formula	space group	case	functional	remark	isotropic HFCC of ²⁹Si [MHz]	²⁹Si dipolar hyperfine coupling T (A∥ = a_iso + 2T) [MHz]
4H-CSi	P63mc	zinc on the silicon site (Zn_Si), 4H polytype, charge +1, spin 3/2, on the hexagonal site of Si, about C3v symmetry, nucleus: Si with 4 C at 1.87 to 1.89 Å, 1.87 Å from the atom with the most spin, mean of 6 alike	HSE06	the isotropic part lacks core polarization	8.41	-0.58